Simulation summary

| compound | system | theory | remark | molecular ΔE_ads (negative for binding) [eV] |
|---|---|---|---|---|
| bare TiN(100) | Mo(CO)6 adsorbed on a full inhibitor layer of butanethiol (bound by BuSH → C4H9S* + ½ H2; 5.6 per nm²), 1.78 nm² cell | rev-vdW-DF2//r²SCAN+rVV10 | not checked against measurements; its electronic state is in doubt; the reference layer relaxed to a lower form | -0.25 |
| a-HfO2 with an OH site density of 6.7 sites/nm² | tris(cyclopentadienyl)lanthanum adsorbed on a full inhibitor layer of aniline (bound by aniline + OH* → C6H6N* + H2O; 4.2 per nm²), 1.19 nm² surface unit cell | HSE06-D3(BJ)//r²SCAN+rVV10 | not checked against measurements; one patch of a glass that a learned potential made | -0.93 |
| W (110), bare | tetrakis(dimethylamido)molybdenum adsorbed on a full inhibitor layer of aniline (bound by aniline → C6H6N* + ½ H2; 2.7 per nm²), 1.48 nm² surface unit cell | optB88-vdW//r²SCAN+rVV10 | not checked against measurements | -0.99 |